Computed values

When Mg-doped InAs (F-43m, 6.25% of In sites substituted, 1.1×10²¹ cm⁻³) (periodic dopant array, charge state q = 0, cell fixed to the undoped r2SCAN+rVV10 lattice, no SOC) is calculated with r2SCAN (remark: not checked against measurements), the host-core-aligned shift of the valence band maximum (VBM) with doping is 0.042 eV, the unfolded spectral weight of the valence band maximum is 99 %, the Mg contribution to the valence band maximum is 0.4 %, the energy shift of the bottom of the conduction band on doping, with the cores of the host atoms lined up is 0.203 eV, the unfolded spectral weight of the conduction band minimum is 96 % and the Mg-projected weight of the conduction-band edge is 1.0 %.
We ran PBE0-D3(BJ)//ωB97X-D3(BJ) on dissociative electron attachment to gas-phase ScCl3(CO) yielding ScCl2(CO)⁻ + Cl (remark: not checked against measurements; a ground state's spin is unsure) and found that its minimum energy thermochemically required for the reaction at 0 K is 3.13 eV.
We ran scalar-relativistic r2SCAN on an isolated neutral Rb–Sb atom pair (lowest of the calculated electronic states) and found that its energy of the next electron configuration found above the lowest at 2.4 Å separation is 0.14 eV, its energy of the next electron configuration found above the lowest at 2.6 Å separation is 0.51 eV, its energy of the next electron configuration found above the lowest at 2.8 Å separation is 0.17 eV and its energy of the next electron configuration found above the lowest at 3 Å separation is 0.07 eV.
We ran HISS on oxygen vacancy near the a-HfO2/a-InGa3Zn2O8 interface (layer: amorphous InGa3Zn2O8, distance from interface 1: 6.3 Å, bonded atoms: 2 Ga + 1 In) (remark: one site in one model; a metastable level in HSE06; the same calculation in HSE06 missed its lab check) and found that its trap energy ET − EV for the +1/0 transition, with respect to the a-InGa3Zn2O8 valence band is 1.70 eV.